* oxidation of the Ga–N bond in the GaN cluster model GaCl2(H2O)-NH2 by H2O2 in aqueous solution, 3 more waters included explicitly, 1 mol dm⁻³ etchant, oxidation proceeds stepwise: r2SCAN-D4/SMD//B3LYP-D4 (remark: this method missed its lab check; the change with temperature is unreliable; the metal has fewer neighbors than in many solids, so may react far more easily than its film; the metal may hold too few waters; ωB97M-V's barriers on metals are below measured ones) lg(k/s⁻¹) per bond from Eyring theory at 80 °C and c(etchant) = 1 mol/L -6.1
* breaking of the Si–Cl bond in SiCl(OH)2-Cl by aqueous OH⁻, with 3 extra water molecules treated explicitly, 1 mol L⁻¹ etchant, direct pathway involving no adduct: DLPNO-CCSD(T)/CBS//B3LYP-D4 plus ωB97M-V/SMD solvation (remark: this method missed its lab check; the change with temperature is unreliable) lg(k/s⁻¹) per bond from Eyring theory at 80 °C and c(etchant) = 1 mol/L 5.3
* aqueous cleavage of the Si-Si bond of Si(OH)-Si at a corner of a ten-atom cage cut from silicon and capped with H, as on a (111) face (a cluster model of silicon) by water, +3 explicit H2O, pure H2O, associative: LC-ωPBE-D3(BJ)/SMD//B3LYP-D4 (remark: this method missed its lab check; the change with temperature is unreliable) common logarithm of the transition-state theory (TST) rate per bond per second in pure water at 80 °C -6.6, common logarithm of the transition-state theory (TST) rate per bond per second in pure water at 160 °C -4.6
* Si-H bond oxidation by Br2 in aqueous solution (Si cluster model SiH(SiH3)2-H), concerted oxidation with 3 additional explicit waters, etchant concentration 1 mol L⁻¹: LC-ωPBE-D3(BJ)/SMD//B3LYP-D4 (remark: this method missed its lab check; the change with temperature is unreliable; rough, as its top isn't a saddle) lg(k/s⁻¹) per bond from Eyring theory at 80 °C and c(etchant) = 1 mol/L 5.4
* the aqueous cleavage of the Hf-O bond of Hf(OH)3-OZr(OH)3 (a cluster model of doped or mixed HfO2) by H3PO4, 3 further explicit waters, etchant at 1 mol/L, a path on which the metal first binds the new group: PBE0-D3(BJ)/SMD//B3LYP-D4 (remark: this method missed its lab check; the change with temperature is unreliable; rough, as its top isn't a saddle; B3LYP-D4 and ωB97M-V disagree, so the saddle may be misplaced; the metal has fewer neighbors than in many solids, so may react far more easily than its film; the metal may hold too few waters; ωB97M-V's barriers on metals are below measured ones; forms with a further bridge, which can be much lower, were left out) lg(k/s⁻¹) per bond from Eyring theory at 80 °C and c(etchant) = 1 mol/L 2.1, lg(k/s⁻¹) per bond from Eyring theory at 160 °C and c(etchant) = 1 mol/L 3.8
* oxidation of the Ga–Sb bond in the GaSb cluster model GaCl2(H2O)-SbH2 by H2O2 in aqueous solution, 3 more waters included explicitly, 1 mol dm⁻³ etchant, oxidation proceeds stepwise: ωB97M-V/C-PCM//B3LYP-D4 (remark: this method missed its lab check; the change with temperature is unreliable; B3LYP-D4 and ωB97M-V disagree, so the saddle may be misplaced; probably too high, as this functional overestimates saddles with a long O-O bond; the metal has fewer neighbors than in many solids, so may react far more easily than its film; the metal may hold too few waters; ωB97M-V's barriers on metals are below measured ones) lg(k/s⁻¹) per bond from Eyring theory at 80 °C and c(etchant) = 1 mol/L -4.6
* OH⁻ attack on Ge(GeH3)2(SiH3)–H (molecular model of SiGe) in water with rupture of the Ge–H bond, with 3 extra water molecules treated explicitly, 1 mol L⁻¹ etchant, direct pathway involving no adduct: ωB97M-V/C-PCM//B3LYP-D4 (remark: this method missed its lab check; the change with temperature is unreliable; ωB97M-V's barriers for Ge and SiGe are far above those from measured etch rates) lg(k/s⁻¹) per bond from Eyring theory at 80 °C and c(etchant) = 1 mol/L -7.1
* wet-chemical oxidation of the Ge-H bond in GeH(GeH3)(OH)-H (cluster model for Ge) with aqueous PAA (peracetic acid), concerted oxidation with 3 additional explicit waters, etchant concentration 1 mol L⁻¹: PBE0-D3(BJ)/SMD//B3LYP-D4 (remark: this method missed its lab check; the change with temperature is unreliable; B3LYP-D4 and ωB97M-V disagree, so the saddle may be misplaced; ωB97M-V's barriers for Ge and SiGe are far above those from measured etch rates) lg(k/s⁻¹) per bond from Eyring theory at 80 °C and c(etchant) = 1 mol/L -2.3
* the aqueous cleavage of the Ge-Sn bond of GeH3-SnH3 (a cluster model of GeSn) by water, 3 further explicit waters, in pure water, direct path with no adduct: DLPNO-CCSD(T)/CBS//B3LYP-D4 plus ωB97M-V/SMD solvation (remark: this method missed its lab check; the change with temperature is unreliable) common logarithm of the transition-state theory (TST) rate per bond per second in pure water at 80 °C -10.2, common logarithm of the transition-state theory (TST) rate per bond per second in pure water at 160 °C -7.1
* aqueous cleavage of the Si-Br bond of Si(SiH3)3-Br (a cluster model of silicon after a halogen's etch) by HO2⁻ (keeping its O-O bond), plus 3 explicit H2O, etchant conc. 1 M, proceeding associatively: r2SCAN-D4/SMD//B3LYP-D4 (remark: this method missed its lab check; the change with temperature is unreliable; rough, as its top isn't a saddle) lg(k/s⁻¹) per bond from Eyring theory at 80 °C and c(etchant) = 1 mol/L 6.8
* the aqueous cleavage of the Si-O bond of Si(OSiH3)F2-OSiH3 (a cluster model of SiO2) by water (helped by NH4⁺), 3 further explicit waters, etchant at 1 mol/L, associative path: LC-ωPBE-D3(BJ)/SMD//B3LYP-D4 (remark: this method missed its lab check; the change with temperature is unreliable) lg(k/s⁻¹) per bond from Eyring theory at 80 °C and c(etchant) = 1 mol/L 2.4
* aqueous cleavage of the Si-O bond of Si(OH)3-OAs(OH)2 (a cluster model of arsenic-doped oxide) by acid hydrolysis with H3O⁺, plus 3 explicit H2O, etchant conc. 1 M, proceeding associatively: LC-ωPBE-D3(BJ)/SMD//B3LYP-D4 (remark: this method missed its lab check; the change with temperature is unreliable; probably too high, as the hydronium must stay beside the bond) lg(k/s⁻¹) per bond from Eyring theory at 80 °C and c(etchant) = 1 mol/L -0.5, lg(k/s⁻¹) per bond from Eyring theory at 160 °C and c(etchant) = 1 mol/L 0.0
* H2O2-mediated Si–O bond scission in the SiO2 model cluster Si(OSiH3)3-OH in water without cleavage of the etchant's O–O bond, plus 3 explicit H2O, etchant conc. 1 M, proceeding associatively: r2SCAN-D4/SMD//B3LYP-D4 (remark: this method missed its lab check; the change with temperature is unreliable) lg(k/s⁻¹) per bond from Eyring theory at 80 °C and c(etchant) = 1 mol/L 0.3
* the aqueous cleavage of the Si-H bond of SiH2(SiH3)-H (a cluster model of silicon) by F⁻, 3 further explicit waters, etchant at 1 mol/L, associative path: PBE0-D3(BJ)/SMD//B3LYP-D4 (remark: this method missed its lab check; the change with temperature is unreliable) lg(k/s⁻¹) per bond from Eyring theory at 80 °C and c(etchant) = 1 mol/L -4.3
* HF-mediated Si–N bond cleavage in the SiH(OH)2-NHSiH3 cluster model of SiN_x in water, plus 3 explicit H2O, etchant conc. 1 M, proceeding associatively: ωB97M-V/C-PCM//B3LYP-D4 (remark: this method missed its lab check; the change with temperature is unreliable; ωB97M-V's Si-N barriers are far below those from measured etch rates) lg(k/s⁻¹) per bond from Eyring theory at 80 °C and c(etchant) = 1 mol/L 3.4
* aqueous-phase B–O bond scission by H2O, assisted by H2SO4, in the B(OH)2–OSi(OH)3 cluster model of borosilicate glass, reactants plus 3 explicit H2O, preformed etchant complex conc. 1 M, associative mechanism: PBE0-D3(BJ)/SMD//B3LYP-D4 (remark: this method missed its lab check; the change with temperature is unreliable) log₁₀(k_TST/s⁻¹) per bond (80 °C, [preassociated etchant] = 1 M) 3.4, log₁₀(k_TST/s⁻¹) per bond (160 °C, [preassociated etchant] = 1 M) 3.2
* Si(OSiH3)(CH3)2–OSiH3 + H3PO4 (aqueous Si–O cleavage, low-k organosilicate cluster model), with 3 extra water molecules treated explicitly, 1 mol L⁻¹ etchant, direct pathway involving no adduct: r2SCAN-D4/SMD//B3LYP-D4 (remark: this method missed its lab check; the change with temperature is unreliable) lg(k/s⁻¹) per bond from Eyring theory at 80 °C and c(etchant) = 1 mol/L -2.4, lg(k/s⁻¹) per bond from Eyring theory at 160 °C and c(etchant) = 1 mol/L -1.6
* Si–H bond cleavage in SiH(SiH3)2-H (Si cluster model) by H2O in aqueous solution, direct mechanism in pure water, no adduct, 2 extra explicit H2O: PBE0-D3(BJ)/SMD//B3LYP-D4 (remark: this method missed its lab check; the change with temperature is unreliable) common logarithm of the transition-state theory (TST) rate per bond per second in pure water at 80 °C -7.9, common logarithm of the transition-state theory (TST) rate per bond per second in pure water at 160 °C -5.7
* the aqueous cleavage of the Si-Ge bond of SiH2(GeH3)-GeH3 (a cluster model of SiGe) by acid hydrolysis with H3O⁺, 3 further explicit waters, etchant at 1 mol/L, direct path with no adduct: PBE0-D3(BJ)/SMD//B3LYP-D4 (remark: this method missed its lab check; the change with temperature is unreliable; probably too high, as the hydronium must stay beside the bond; ωB97M-V's barriers for Ge and SiGe are far above those from measured etch rates) lg(k/s⁻¹) per bond from Eyring theory at 80 °C and c(etchant) = 1 mol/L -12.9, lg(k/s⁻¹) per bond from Eyring theory at 160 °C and c(etchant) = 1 mol/L -10.0
* aqueous cleavage of the Si-C bond of Si(OH)3-C2H5 (a cluster model of a low-k film, as made or after a plasma) by HF, plus 3 explicit H2O, etchant conc. 1 M, proceeding associatively: DLPNO-CCSD(T)/CBS//B3LYP-D4 plus ωB97M-V/SMD solvation (remark: this method missed its lab check; the change with temperature is unreliable) lg(k/s⁻¹) per bond from Eyring theory at 80 °C and c(etchant) = 1 mol/L -14.0
* HF/H3O⁺-mediated cleavage of the Ti–N bond in aqueous solution (oxidised titanium nitride surface modelled as a Ti(OH)3-NHTi(OH)3 cluster), pathway with the new ligand coordinating to the metal first, 3 additional explicit waters, preformed etchant complex at 1 mol/L: LC-ωPBE-D3(BJ)/SMD//B3LYP-D4 (remark: this method missed its lab check; the change with temperature is unreliable; the metal has fewer neighbors than in many solids, so may react far more easily than its film; the metal may hold too few waters; ωB97M-V's barriers on metals are below measured ones; forms with a further bridge, which can be much lower, were left out) log₁₀(k_TST/s⁻¹) per bond (80 °C, [preassociated etchant] = 1 M) 8.9
* bond-cleaving attack of F⁻ in water on the Ti–N bond of Ti(OH)3-NH2 (a model cluster for an oxidized Ti nitride surface), 3 additional explicit waters, etchant concentration 1 mol/L, via initial coordination of the entering group to the metal: LC-ωPBE-D3(BJ)/SMD//B3LYP-D4 (remark: this method missed its lab check; the change with temperature is unreliable; the metal has fewer neighbors than in many solids, so may react far more easily than its film; the metal may hold too few waters; ωB97M-V's barriers on metals are below measured ones) lg(k/s⁻¹) per bond from Eyring theory at 80 °C and c(etchant) = 1 mol/L 7.4
* aqueous-phase Si–F bond cleavage by H2O in a SiH2(SiH3)–F cluster representing silicon after halogen etching, +3 explicit H2O, pure H2O, associative: PBE0-D3(BJ)/SMD//B3LYP-D4 (remark: this method missed its lab check; the change with temperature is unreliable) common logarithm of the transition-state theory (TST) rate per bond per second in pure water at 80 °C 2.6, common logarithm of the transition-state theory (TST) rate per bond per second in pure water at 160 °C 3.0
* the aqueous cleavage of the In-N bond of In(OH)2(H2O)-NHIn(OH)2(H2O) (a cluster model of InN) by OH⁻, 3 further explicit waters, etchant at 1 mol/L, hydrolysis: LC-ωPBE-D3(BJ)/SMD//B3LYP-D4 (remark: this method missed its lab check; the change with temperature is unreliable; the metal has fewer neighbors than in many solids, so may react far more easily than its film; the metal may hold too few waters; ωB97M-V's barriers on metals are below measured ones; forms with a further bridge, which can be much lower, were left out) lg(k/s⁻¹) per bond from Eyring theory at 80 °C and c(etchant) = 1 mol/L 4.5
* breaking of the Si-O bond in a cluster model of SiO2, Si(OH)F2-OSiH3, on reaction with HF in the aqueous phase, plus 3 explicit H2O, etchant conc. 1 M, proceeding associatively: LC-ωPBE-D3(BJ)/SMD//B3LYP-D4 (remark: this method missed its lab check; the change with temperature is unreliable) lg(k/s⁻¹) per bond from Eyring theory at 80 °C and c(etchant) = 1 mol/L 5.7
* the aqueous cleavage of the Si-F bond of Si(OSiH3)(OH)2-F (a cluster model of fluorinated SiO2) by OH⁻, 3 further explicit waters, etchant at 1 mol/L, associative path: ωB97M-V/C-PCM//B3LYP-D4 (remark: this method missed its lab check; the change with temperature is unreliable) lg(k/s⁻¹) per bond from Eyring theory at 80 °C and c(etchant) = 1 mol/L 6.1
* SiF2-Si bond hydrolysis on model Si(100) (edge of a Si10 cage, H caps, water as reactant and solvent), +3 explicit H2O, pure H2O, associative: r2SCAN-D4/SMD//B3LYP-D4 (remark: this method missed its lab check; the change with temperature is unreliable) common logarithm of the transition-state theory (TST) rate per bond per second in pure water at 80 °C 3.6, common logarithm of the transition-state theory (TST) rate per bond per second in pure water at 160 °C 3.8
* cleavage of the In–O bond by aqueous HF2⁻ in the In(OH)F(H2O)-OIn(OH)2(H2O) cluster model of In2O3, 3 additional explicit waters, etchant concentration 1 mol/L, via initial coordination of the entering group to the metal: r2SCAN-D4/SMD//B3LYP-D4 (remark: this method missed its lab check; the change with temperature is unreliable; rough, as its top isn't a saddle; the metal has fewer neighbors than in many solids, so may react far more easily than its film; the metal may hold too few waters; ωB97M-V's barriers on metals are below measured ones; forms with a further bridge, which can be much lower, were left out) lg(k/s⁻¹) per bond from Eyring theory at 80 °C and c(etchant) = 1 mol/L 7.1
* the aqueous cleavage of the Si-H bond of SiH(SiH3)2-H (a cluster model of silicon) by water (helped by F⁻), 3 further explicit waters, etchant at 1 mol/L, associative path: ωB97M-V/C-PCM//B3LYP-D4 (remark: this method missed its lab check; the change with temperature is unreliable) lg(k/s⁻¹) per bond from Eyring theory at 80 °C and c(etchant) = 1 mol/L -5.4
* aqueous cleavage of the Al-O bond of Al(OH)2(H2O)-OSi(OH)3 (a cluster model of a silicate of Al) by oxalic acid, 3 additional explicit waters, etchant concentration 1 mol/L, via initial coordination of the entering group to the metal: r2SCAN-D4/SMD//B3LYP-D4 (remark: this method missed its lab check; the change with temperature is unreliable; the metal has fewer neighbors than in many solids, so may react far more easily than its film; the metal may hold too few waters; ωB97M-V's barriers on metals are below measured ones; forms with a further bridge, which can be much lower, were left out) lg(k/s⁻¹) per bond from Eyring theory at 80 °C and c(etchant) = 1 mol/L 4.7
* bond-cleaving attack of F⁻ in water on the Hf–N bond of Hf(OH)3-NH2 (a model cluster for an oxidized Hf nitride surface), 3 additional explicit waters, etchant concentration 1 mol/L, via initial coordination of the entering group to the metal: ωB97M-V/C-PCM//B3LYP-D4 (remark: this method missed its lab check; the change with temperature is unreliable; the metal has fewer neighbors than in many solids, so may react far more easily than its film; the metal may hold too few waters; ωB97M-V's barriers on metals are below measured ones) lg(k/s⁻¹) per bond from Eyring theory at 80 °C and c(etchant) = 1 mol/L 4.9
* breaking of the Si-N bond in a cluster model of SiCN, Si(CH3)(NH2)2-NHSiH3, on reaction with HF in the aqueous phase, plus 3 explicit H2O, etchant conc. 1 M, proceeding associatively: LC-ωPBE-D3(BJ)/SMD//B3LYP-D4 (remark: this method missed its lab check; the change with temperature is unreliable; probably overstates the barrier, as another protonated group would leave first; ωB97M-V's Si-N barriers are far below those from measured etch rates) lg(k/s⁻¹) per bond from Eyring theory at 80 °C and c(etchant) = 1 mol/L 3.7